| Formula | Symmetry | System | Method | Remark | Result |
|---|---|---|---|---|---|
| L10 TiGa | No. 123 | r2SCAN-relaxed structure | r2SCAN + Boltzmann transport with a constant mean free path | not checked against measurements | three-axis-averaged transverse orbital Δρ/ρ(0) at Bℓ = 100 T nm (ℓ the mean free path) 0.51 %; three-axis-averaged transverse orbital Δρ/ρ(0) at Bℓ = 1000 T nm (ℓ the mean free path) 19 %; three-axis-averaged longitudinal orbital magnetoresistance at Bλ = 100 T·nm 0.29 %; three-axis-averaged longitudinal orbital magnetoresistance at Bλ = 1000 T·nm 8.1 % |
| gas-phase dissociative electron attachment e⁻ + O2 → O⁻ + O | - | parent molecule: oxygen | PBE0-D3(BJ)//ωB97X-D3(BJ) | not checked against measurements | thermochemical threshold at 0 K 3.91 eV |
| gas-phase dissociative electron attachment e⁻ + GeMe3(SMe) → GeMe2(SMe)⁻ + CH3 | - | - | PBE0-D3(BJ)//ωB97X-D3(BJ) | not checked against measurements | thermochemical threshold at 0 K 1.63 eV |
| amorphous In-Ga-Zn oxide (In:Ga:Zn = 4:2:3) | - | O atom (neighbours Ga at 1.82 Å (which has 4 O), Zn at 2.06 Å (4 O), Zn at 2.06 Å (4 O), In at 2.33 Å (5 O); 3.4 Å from the defect) at an O vacancy holding one H (charge +1; as H on metal; the missing O was bonded to 3 In; nearest metals In at 2.0 Å, In at 2.5 Å, Zn at 2.8 Å, In at 2.9 Å and In at 3.3 Å) | r2SCAN ΔSCF | not checked against measurements; a learned potential made the glass; without the cell's charged background, about 0.2 eV higher per unit of positive charge | O 1s core-level binding energy shift relative to the O average in the defect-free film 0.71 eV |
| nitrogen substituting for oxygen in amorphous indium gallium zinc oxide (In:Ga:Zn = 3:1:2) | - | nearest neighbors of the original O atom: Ga (1.88 Å), Zn (1.98 Å), In (2.11 Å), In (2.27 Å) | r2SCAN meta-GGA | a learned potential made the glass; not checked against measurements, and a related check on crystals missed; a single hole may be bound too weakly; one site in one model; may include the glass's own relaxation; a lower form of another sort isn't counted | E_CBM - E(+1/0) 0.49 eV; E_CBM - E(0/-1) 1.06 eV; E(+1/0) - E_VBM 0.58 eV; E(0/-1) - E_VBM 0.01 eV |
| adsorbate-free Mo (110) facet | - | C atom (in C2H6Ga; bonded to 3 H and Ga) of the adsorbed product of the step GaMe3 → GaMe2* + Me*, coverage 0.89 × 10¹⁴ cm⁻² | PBEsol ΔSCF on r2SCAN+rVV10 geometries | its lab check passed, but had no case like this; the product may have lower forms | EB(C 1s) (EF = 0, calibrated to one experimental line) 283.52 eV |
| In3AlAs4 | No. 215 | aluminum-site ruthenium, alloy with ordered site occupancies | DD-RSH-CAM | - | highest stable charge state 1 e; lowest stable charge state q -1 e |
| amorphous SiO2 surface bearing 4.1 OH groups per nm² | - | reaction O-H* + TiCl4 → O-TiCl3* + HCl at a full inhibitor layer of bis(dimethylamino)dimethylsilane (bound by SiMe2(NMe2)2 + H* → SiC4H12N* + C2H7N; 2.1 per nm²), less one molecule per cell,, 1.45 nm² periodic slab, gas held at 10 Pa | transition-state theory on r2SCAN+rVV10 | not checked against measurements; a higher saddle may lie on the way; an unconfirmed saddle; one patch of a glass that a learned potential made; the reference layer relaxed to a lower form; the slab has a lower form; with estimated vibrations | log10(net TOF / s⁻¹) at 150 °C, without competing reactions 0.9; log10(net TOF / s⁻¹) at 250 °C, without competing reactions 0.7; log10(net TOF / s⁻¹) at 350 °C, without competing reactions 0.6 |
| amorphous In-Ga oxide (In:Ga = 1:1) | - | O atom (bonded to 2 In and 1 Ga; 2.73 Å from the defect) at interstitial H (charge -1; as H on metal; nearest metals In at 1.9 Å, In at 2.0 Å, Ga at 2.6 Å, In at 2.9 Å and Ga at 3.4 Å) | LAK on r2SCAN geometries | such values missed their lab check; a learned potential made the glass; usually not the lowest form at this charge; includes a lasting rearrangement of the glass | ¹⁷O quadrupole coupling C_Q (eQV_zz/h) 4.02 MHz |
| gas-phase dissociative ionization e⁻ + BMe2(NEt2) → BMe(NEt2) + CH3⁺ + 2 e⁻ | - | - | PBE0-D3(BJ)//ωB97X-D3(BJ) | not checked against measurements | thermochemical threshold at 0 K 14.21 eV |
| Ru(0001) fully covered with fcc-site H | - | O atom (in H2O2; bonded to H and O; donating an H bond to O) of reacted O3 (split into H2O2 (with H2 from the slab, on Ru) and O (on Ru)), coverage 0.99 × 10¹⁴ cm⁻² | PBEsol ΔSCF on r2SCAN+rVV10 geometries | other products may be lower | EB(O 1s) (EF = 0, calibrated to one experimental line) 531.71 eV |
| Si-N bond scission by aqueous HF in Si(NH2)(OH)2-N(SiH3)2 (a model cluster for Si3N4) | - | 3 added explicit waters, c(etchant) = 1 mol/L, along the associative path | ωB97M-V/C-PCM//B3LYP-D4 | this method missed its lab check | Gibbs free energy change from the separated reactants to the product complex at 25 °C -64.8 kJ mol⁻¹ |
| electron-induced dipolar dissociation of gaseous NbBr2 into Br⁻ and NbBr⁺ | - | - | ωB97M-V//ωB97X-D3(BJ) | not checked against measurements | thermochemical threshold at 0 K 8.12 eV |
| butanal adsorbed on bare α-MoO3(010) | - | coverage 0.77 per nm², intact | r2SCAN+rVV10 in VASP | - | binding energy to the surface (negative if bound) -0.52 eV |
| Si0.5Ge0.5(100)-(2×1), with one H on each dimer atom | - | surface Si atom (bonded to H and 2 Ge, and to Cl of the adsorbate; 0.8 Å above the adsorbate-free surface's top heavy atom) beside reacted ClF3 (split into Cl (on Si) and 3 × F (on Si)), coverage 0.82 per nm² | HSE06 ΔSCF on r2SCAN+rVV10 geometries | one random arrangement of the alloy; other products may be lower | Si 2p3/2 binding energy (referenced to the vacuum level of the adsorbate-free surface, calibrated to one measured line) 105.04 eV; XPS chemical shift of Si 2p3/2 from the substrate component 1.04 eV |
| bilayer of WSSe (S-W-Se from the bottom) on MoSe2 in AbA AcA stacking | - | site letters run upward, cations lowercase and anions uppercase, layers constrained to equal in-plane lattice constants | HSE06-D3(BJ) on r2SCAN+rVV10 geometries | not checked against measurements | Δφ (electrostatic potential in vacuum, above minus below) 724.4 mV |
| o-Hf0.5Zr0.5O2(100)/a-SiO2 heterostructure | - | Hf atom (bonded to 6 O at 1.97 to 2.30 Å; 2.1 Å from the defect's centre; 4.0 Å into the orthorhombic Hf0.5Zr0.5O2 from the interface) at an O vacancy (charge 0; 5.7 Å into the orthorhombic Hf0.5Zr0.5O2 from the interface) in a stack | r2SCAN ΔSCF on HSE06 geometries | atoms' shifts narrowly missed their lab check; one small model of the interface; the alloy is an ordered stand-in; the frozen core made Hf's shifts 21% too large in test molecules | Hf 4f BE shift vs. the same atom without the defect -0.58 eV |
| Cl atom loss from gaseous SiHCl3 to form SiHCl2 | - | - | r2SCAN-D4//ωB97X-D3(BJ) | not checked against measurements | bond strength (BDE, 0 K) 4.60 eV |
| reaction Cu(P(CH3)3)* → Cu* + P(CH3)3* on Al-terminated θ-CuAl2(001) precovered with 10.9 Al per nm² | - | supercell area of 1.46 nm² | optB88-vdW//rev-vdW-DF2 | this method puts whole depositions too far uphill | reaction energy with each species adsorbed separately 0.12 eV |
| the Σ33 (225)[1-10] symmetric tilt grain boundary in fcc Al | - | - | r2SCAN meta-GGA | not checked against measurements | bulk cleavage energy on the grain boundary planes 2.20 J m-2 |
| t-phase ZrO2 (space group P42/nmc) with 6.25 cation% Si | - | -1% biaxial strain relative to the polar phase's (111) plane, lowest-energy orientation for this phase, one Zr30Si2O64 SQS cell | HSE06 on r2SCAN+rVV10 geometries | the same calculation in r2SCAN+rVV10 missed its lab check | total energy difference with respect to the Pca2_1 ferroelectric film -40.5 meV per formula unit |
| gas-phase reaction WO(OiPr)4 → WO(OiPr)3 + OiPr | - | - | ωB97M(2)//PBE0-D3(BJ) | not checked against measurements | bond dissociation energy at 298 K (as an enthalpy) 384.3 kJ mol⁻¹ |
| gas-phase reaction SnF4(NH2Me) → SnF4 + MeNH2 | - | - | CCSD(T)//PBE0-D3(BJ) | not checked against measurements | bond dissociation energy at 298 K (as an enthalpy) 131.0 kJ mol⁻¹ |
| acetylacetone (enol) adsorbed on fluorinated monoclinic ZrO2(-111), with 18.0 F per nm² | - | coverage 0.75 per nm², intact | r2SCAN+rVV10 | the surface is metastable, as it has a lower form; a bond of the surface opens | distortion energy of the surface on adsorption 1.10 eV; E(adsorbate in adsorbed geometry) − E(relaxed free adsorbate) 0.56 eV; ΔE_int of the deformed adsorbate and slab -3.03 eV; non-local dispersion part of the adsorption energy -0.46 eV |